DFT results

1. hexagonal TaAl [No. 187], (11-20) face, 8.8 Å film: PBE ⟨d_NN⟩ 2.780 Å, z_max − z_min of the slab's atomic positions 7.046 Å, smallest interatomic separation 2.745 Å
2. ZrSnS4 [P2/m], sheet, 2 layers: rSCAN valence band maximum below the vacuum level 6.93 eV
3. fergusonite lanthanum niobate [No. 15], (010) face, 5.7 Å film: MACE-MPA-0+D3(BJ) (machine-learned potential) surface energy γ 1.12 J/m²
4. HP3-silicon disulfide, (110) face, 11.4 Å film: PBE0@PBE calculated band-gap energy 4.27 eV
5. orthorhombic Ba₂PtH₆ [No. 64], (110) face, 10.9 Å film: PBE (remark: doubtful: it includes the strain energy of another functional's geometry) surface energy γ 0.46 J/m²
6. triclinic GaAl₄AsSb₄ [No. 1], (010) face, 4.3 Å film: PET-OMat-S+D3(BJ) (machine-learned potential) surface energy γ 0.66 J/m²
7. Cd2ZnCl6 [C2/m], sheet, 1 layer: HSE06@PBE electron affinity χ 3.52 eV
8. tetragonal Li₄PbSe₂I₂ [No. 123], neutral lead vacancy, 36-atom cell, from the pure elements: PBE (remark: doubtful: it includes the strain energy of another functional's geometry) E_f 2.38 eV